Formula, Space group, System, Functional, Electron affinity [eV]
Br4 Hg1 Tl2, "C2/m, no. 12", "(100) slab, 11.8 Å thick film", TASK, 3.44